Q: What does GGA-PBE give for a (100) slab of orthorhombic PdNiGe2 (Pmn2_1) (7.1-Å-thick slab)?
A: The specific surface energy is 1.20 J m⁻².

Task: estimate the HSE03 result for a 2D sheet of monoclinic ordered HfSnSe1.5S2.5 (Cm) (number of layers: 1).
Answer: calculated minimum vertical band gap 0.650 eV

Q: What does GGA-PBEsol give for orthorhombic ordered Hf0.5Ti0.5Ta0.5Nb0.5B4 (Pmmm)?
A: The cell volume per atom is 9.1 Å^3/atom.

Q: What does PBE+D3 give for the (010) surface of CaHgF4 (Cmmm) (11.1 Å film)?
A: The electron affinity (EA) is 4.86 eV.

Task: estimate the PBE+D3(BJ) result for a sheet of NbMo2S6 (Cm) (1 layer).
Answer: avg. NN distance rNN 2.414 Å, thickness between the outermost atoms 3.110 Å and unit cell dimension a 5.576 Å

Task: estimate the GGA-PBEsol result for a neutral Nb vacancy defect (v_{Nb}) in orthorhombic K3TaNb2O9 (Amm2) (30 atoms/cell) (remark: doubtful: the moment doesn't fit the electron count, so bands are partly filled on this k-mesh).
Answer: total spin moment ms of the cell 2.898 μ_B and maximum local spin moment 0.817 μ_B

Task: estimate the r²SCAN result for monoclinic ordered Hf0.5Zr0.5Nb2CN2 (C2/m).
Answer: volumetric mass density 8.787 g/cc, avg. NN distance rNN 2.202 Å, unit cell dimension a 5.524 Å, unit-cell edge length b 9.475 Å, lattice parameter c 5.520 Å and interaxial angle β in the conventional cell 109.3 deg

Q: What does PBE+D3(BJ) give for a sheet of Sb2SeTe2 (R-3m) (3 layers)?
A: The avg. NN distance rNN is 2.953 Å, the thickness between the outermost atoms is 26.76 Å and the mean interlayer d-spacing is 9.760 Å.

Task: estimate the GGA-PBE result for monoclinic magnesium metagermanate (MgGeO3) (C2/m).
Answer: conduction-band effective mass 0.31 m0

Task: estimate the GGA-PBE result for a (11-20) slab of rhombohedral ordered Sn0.5Ge0.5 (R-3m) (hydrogen-terminated film, 8.5 Å thick).
Answer: calculated energy band gap 0.70 eV

Task: estimate the GGA-PBEsol result for a neutral Li vacancy (next to 4 Ga, 4 Li and 6 Rh) in Li2RhGa (I-4m2) (under -3% of biaxial strain in the (001) plane, 32-atom cell).
Answer: near-Fermi-level density of states (DOS, window half-width ≈ 0.4 eV) 0.325 states/eV per atom

Q: What does PBE+D3(BJ) give for a (001) slab of K2NiF4-type barium orthoplumbate (13.3-Å-thick slab) (remark: doubtful: it includes the strain energy of another functional's geometry)?
A: The specific surface energy is 0.73 J m⁻².

Q: What does PET-OMat-S (machine-learned potential) give for a (100) slab of orthorhombic TiCuAl2 (Imm2) (8.2-Å-thick slab)?
A: The specific surface energy is 1.36 J m⁻².

Task: estimate the PBE+D3(BJ) result for a (010) slab of monoclinic In2AlPSb2 (Cm) (4.4-Å-thick slab).
Answer: VBM depth below vacuum 5.08 eV

Task: estimate the PET-MAD-S 1.6 (machine-learned potential) result for the neutral C interstitial (C_{i}) in rhombohedral TaWB2 (R-3m) (28-atom simulation cell, with respect to the elemental phases).
Answer: energy of formation 1.98 eV

Q: What does PBEsol+U give for a (100) slab of orthorhombic titanium orthosilicate (TiSiO4) (Cmmm) (6.3-Å-thick slab) (remark: doubtful: it includes the strain energy of another functional's geometry)?
A: The specific surface energy is 0.72 J m⁻².

Task: estimate the GGA-PBEsol result for monoclinic Ag3Al4 (C2/m).
Answer: smallest interatomic separation 2.706 Å

Task: estimate the revPBE result for the (10-10) surface of lonsdaleite (C) (P63/mmc) (17.4 Å film, hydrogen-capped) (remark: doubtful: it includes the strain energy of another functional's geometry).
Answer: surface formation energy with respect to the bulk and H2 molecules -0.588 J m⁻²

Q: What does HSE give for monoclinic YSc4AlIn2N8 (Pm) (remark: doubtful: it includes the strain energy of another functional's geometry)?
A: The energy of mixing ΔE_mix (reference states: YSc4In3N8 and YSc4Al3N8, both in space group Pm) is 10.86 meV atom⁻¹.

Task: estimate the MACE-MPA-0 (machine-learned potential) result for hexagonal Ni2As (P-62m).
Answer: E_f -0.22 eV per atom

Task: estimate the PBE+D3(BJ) result for monoclinic TaMoS4 (Cm).
Answer: unit cell dimension a 11.90 Å, unit-cell edge length b 3.235 Å, lattice parameter c 5.614 Å, volumetric mass density 6.306 g/cc, avg. NN distance rNN 2.421 Å and interaxial angle β in the conventional cell 99.04 deg

Task: estimate the GGA-PBEsol result for monoclinic Pt3Zn3Ge2 (Pm).
Answer: near-Fermi-level density of states (DOS, window half-width ≈ 0.4 eV) 0.328 states/eV per atom

Task: estimate the HSE result for the (110) surface of zinc-blende HgSe (F-43m) (10.9 Å film).
Answer: calculated energy band gap 1.01 eV
Measurements on bulk HgSe (F-43m) find a band gap of 0.0 eV (zero-gap material).

Q: What does EAM (force field) give for a (0001) slab of rhombohedral Fe3Co2 (R-3m) (4.1-Å-thick slab)?
A: The specific surface energy is 2.19 J m⁻².

Task: estimate the PET-MAD-S 1.6 (machine-learned potential) result for orthorhombic ordered PdGe0.5Si0.5 (Pmc2_1).
Answer: cell volume per atom 15.5 Å^3/atom

Task: estimate the GGA-PBE result for rhombohedral ordered Sn0.75Si0.25 (R3m).
Answer: unit cell dimension a 4.485 Å, lattice parameter c 22.08 Å, volumetric mass density 4.977 g/cc, avg. NN distance rNN 2.690 Å and minimum interatomic distance excluding H atoms 2.623 Å

Task: estimate the GGA-PBEsol result for rhombohedral indium(III) fluoride (InF3) (R-3m).
Answer: Hill-averaged shear modulus GH 35.57 GPa, VRH-averaged elastic modulus E 94.66 GPa, elastic stiffness coefficient c11 142.9 GPa, elastic stiffness coefficient c12 53.99 GPa, elastic stiffness coefficient c13 83.62 GPa and elastic stiffness coefficient c33 109.7 GPa

Task: estimate the optB88-vdW result for Cs4Bi3Cl3 (Cm).
Answer: E_f -1.21 eV per atom

Q: What does GGA-PBE give for a P-on-O substitution (P_{O}) (next to 2 Hf and 1 Ti) in tetragonal ordered Hf0.5Zr0.25Ti0.25O2 (P-4m2) (substituted fraction x = 1/16) (remark: doubtful: the moment doesn't fit the electron count, so bands are partly filled on this k-mesh)?
A: The calculated energy of the lowest unoccupied state relative to the highest occupied state is 0.000 eV.

Q: What does PBE+D3(BJ) give for a 2D sheet of monoclinic ordered H2Mg0.5Cd0.5O2 (C2/m) (thickness of 2 layers)?
A: The electron affinity (EA) is 1.64 eV.

Task: estimate the GGA-PBEsol result for a Bi-on-Sb substitution (Bi_{Sb}) in rhombohedral Ba2SrPt3Sb3 (R32) (substituted fraction x = 1/12).
Answer: substitution energy 0.60 eV

Q: What does r²SCAN give for a (100) slab of orthorhombic ordered Ga0.5Al0.5As (Pmn2_1) (6.0-Å-thick slab)?
A: The calculated minimum vertical band gap is 0.622 eV.